Calculated properties

[rev-vdW-DF2] reaction Mo((CH3)3CN)2(N(CH3)2)2* → Mo((CH3)3CN)(N(CH3)2)2* + (CH3)3CN* on Si-terminated hexagonal MoSi2(10-11) (remark: this method missed its lab check; the saddle has no imaginary mode on a rigid slab): intrinsic activation energy of the surface step, from the adsorbed reactant = 0.64 eV, saddle-point energy with respect to the gaseous reactant = -1.70 eV
[rev-vdW-DF2] the reaction BN* → B* + N* on Ru(0001) (remark: this method missed its lab check): intrinsic activation energy of the surface step, from the adsorbed reactant = 1.05 eV
[optB88-vdW//rev-vdW-DF2] surface decomposition of CH2C(CH2)NH* to CH2C(CH2)N* + H* on the Al termination of θ-CuAl2(001) (remark: the same calculation in rev-vdW-DF2 missed its lab check; the surface itself rearranges): intrinsic activation energy of the surface step, from the adsorbed reactant = 1.41 eV
[RPBE//rev-vdW-DF2] surface decomposition of CH3CH2CH2* to CH3CHCH2* + H* on the Si termination of tetragonal-phase WSi2(112) (remark: the barrier may be too low, as DFT didn't follow the whole path): intrinsic activation energy of the surface step, from the adsorbed reactant = 1.90 eV
[r²SCAN+rVV10//rev-vdW-DF2] reaction cyclo[CH2CH2CH2CHCHCH]* → chd* + H* on Al-terminated γ-TiAl(110), chd: 1,3-cyclohexadiene (remark: the same calculation in rev-vdW-DF2 missed its lab check; the slab's lower magnetic state isn't used): intrinsic activation energy of the surface step, from the adsorbed reactant = 1.06 eV
[rev-vdW-DF2] the reaction CH3C(CH2)OH* → CH2C(CH2)OH* + H* on Cu(111) (remark: this method missed its lab check): intrinsic activation energy of the surface step, from the adsorbed reactant = 1.17 eV, saddle-point energy with respect to the gaseous reactant = 0.56 eV
[RPBE//rev-vdW-DF2] the reaction HCOO* → HCO* + O* on Rh(211): intrinsic activation energy of the surface step, from the adsorbed reactant = 1.72 eV
[rev-vdW-DF2] the reaction cyclo[C(CH2CH3)(SiH)CHCHCHCH]* → (EtCp)* + SiH* on Ni/Si-terminated NiSi(111) (remark: this method missed its lab check; the surface itself rearranges): intrinsic activation energy of the surface step, from the adsorbed reactant = 0.56 eV
[RPBE//rev-vdW-DF2] the reaction HCOOH* → HCO* + OH* on Mo(110) precovered with 5.3 Cl per nm², 1.12 nm² cell (remark: the layer rearranges into a higher form than its reference, and a lower one may exist): intrinsic activation energy of the surface step, from the adsorbed reactant = 0.30 eV, reverse activation barrier from the separately adsorbed products = 1.48 eV, difference in gas-referenced transition-state energy between the covered and clean surfaces (covered − clean) = 0.85 eV
[RPBE//rev-vdW-DF2] formation of Mo(NH)(CO)2* and CO* from Mo(NH)(CO)3* on the Mo/N-terminated (001) facet of β-phase Mo2N (remark: only an estimate, as no saddle converged): intrinsic activation energy of the surface step, from the adsorbed reactant = 0.33 eV
[rev-vdW-DF2] the reaction OSiO* → SiO* + O* on Si-terminated TaSi2(10-12) (remark: this method missed its lab check): intrinsic activation energy of the surface step, from the adsorbed reactant = 0.52 eV
[rev-vdW-DF2] the reaction cyclo[CH2CH2CHCHCH]* → CpH* + H* on Al/Co-terminated CoAl(110) (remark: this method missed its lab check): intrinsic activation energy of the surface step, from the adsorbed reactant = 0.37 eV
[optB88-vdW//rev-vdW-DF2] the reaction CH3Cl* → CH3* + Cl* on Al/Rh-terminated RhAl(110) (remark: the same calculation in rev-vdW-DF2 missed its lab check): intrinsic activation energy of the surface step, from the adsorbed reactant = 0.73 eV, saddle-point energy with respect to the gaseous reactant = 0.24 eV
[rev-vdW-DF2] reaction cyclo[C(CH3)(NCH3)N(CH3)Si]* → SiN(C(CH3)(NCH3))(CH3)* on Ir(111) (remark: this method missed its lab check): intrinsic activation energy of the surface step, from the adsorbed reactant = 0.43 eV
[rev-vdW-DF2] CH3NH2* dissociation into CH3* and NH2* on the Hf/N-terminated HfN(100) surface (remark: this method missed its lab check; the program warned about an electronic state): intrinsic activation energy of the surface step, from the adsorbed reactant = 1.52 eV, saddle-point energy with respect to the gaseous reactant = 0.31 eV
[RPBE//rev-vdW-DF2] surface decomposition of CH3CH2C* to CH3CHC* + H* on the Al termination of Al3Ti(110): intrinsic activation energy of the surface step, from the adsorbed reactant = 0.81 eV
[optB88-vdW//rev-vdW-DF2] the reaction SiH3* → SiH2* + H* on Si-terminated NiSi2(111) (remark: the same calculation in rev-vdW-DF2 missed its lab check): intrinsic activation energy of the surface step, from the adsorbed reactant = 0.84 eV
[optB88-vdW//rev-vdW-DF2] loss of one H atom from adsorbed C2H5 to the Al/Sc-terminated Al3Sc(111) surface, leaving C2H4* and H* (remark: the same calculation in rev-vdW-DF2 missed its lab check): intrinsic activation energy of the surface step, from the adsorbed reactant = 0.80 eV
[r²SCAN+rVV10//rev-vdW-DF2] elementary step Al(iPr-MeAMD)(C2H5)* → Al(C2H5)* + iPr-MeAMD* over NiAl(110) with mixed Al/Ni termination, iPr-amd: N,N'-diisopropylacetamidinate (remark: the same calculation in rev-vdW-DF2 missed its lab check): intrinsic activation energy of the surface step, from the adsorbed reactant = 1.08 eV
[RPBE//rev-vdW-DF2] the reaction OH* → H* + O* on Al-terminated Al3Ta(110): intrinsic activation energy of the surface step, from the adsorbed reactant = 1.02 eV
[rev-vdW-DF2] reaction Ru(CH3C(CH2)C(CH2)CH2)(CO)3* → Ru(CO)3* + CH3C(CH2)C(CH2)CH2* on Ru/Si-terminated CsCl-type RuSi(110) (remark: this method missed its lab check): intrinsic activation energy of the surface step, from the adsorbed reactant = 0.81 eV
[RPBE//rev-vdW-DF2] the reaction H2* → 2 H* on W(110): intrinsic activation energy of the surface step, from the adsorbed reactant = 0.05 eV, saddle-point energy with respect to the gaseous reactant = -0.20 eV
[r²SCAN+rVV10//rev-vdW-DF2] reaction Ti(cyclo[CCHCHCHCHCH])(C6H6)* → Ti(C6H6)* + cyclo[CCHCHCHCHCH]* on Si-terminated C49-TiSi2(021) (axes a < c < b) (remark: the same calculation in rev-vdW-DF2 missed its lab check): intrinsic activation energy of the surface step, from the adsorbed reactant = 0.50 eV
[RPBE//rev-vdW-DF2] elementary step CH3F* → CH3* + F* on the Si-terminated (011) surface of IrSi (axes b < a < c) (remark: a structure isn't fully relaxed): intrinsic activation energy of the surface step, from the adsorbed reactant = 0.53 eV, saddle-point energy with respect to the gaseous reactant = 0.62 eV
[rev-vdW-DF2] Ta(NH3)F4(ads) → Ta(NH2)F4(ads) + H(ads) on ε-TaN(10-11) (N termination) (remark: this method missed its lab check): intrinsic activation energy of the surface step, from the adsorbed reactant = 1.16 eV
[rev-vdW-DF2] elementary step *SiI2OC(CH3)(CHC(CH3)(O)) → *acac + *SiI2 over CoSi2(111) (Si-terminated), acac: acetylacetonate (remark: this method missed its lab check): intrinsic activation energy of the surface step, from the adsorbed reactant = 0.70 eV
[optB88-vdW//rev-vdW-DF2] the reaction acac* → CH3C(O)CHC(CH2)O* + H* on Sc/Si-terminated ScSi(010) (axes c < a < b), acac: acetylacetonate (remark: the same calculation in rev-vdW-DF2 missed its lab check; the program warned about an electronic state): intrinsic activation energy of the surface step, from the adsorbed reactant = 0.60 eV
[RPBE//rev-vdW-DF2] elementary step *SiHN(C(CH3)(NCH(CH3)2))(CH(CH3)2) → *SiN(C(CH3)(NCH(CH3)2))(CH(CH3)2) + *H on δ-Ni2Si(100) (Ni-terminated, axes b < a < c) (remark: the surface itself rearranges; the top lies below the separated reactants or products): intrinsic activation energy of the surface step, from the adsorbed reactant = -0.13 eV
[r²SCAN+rVV10//rev-vdW-DF2] reaction Pt(CH3)3(Cp)* → Pt(CH3)3* + (Cp)* on Si-terminated PtSi(011) (axes b < a < c) (remark: the same calculation in rev-vdW-DF2 missed its lab check; the path may rise further; only an estimate, as no saddle converged): intrinsic activation energy of the surface step, from the adsorbed reactant = 0.73 eV, saddle-point energy with respect to the gaseous reactant = -0.33 eV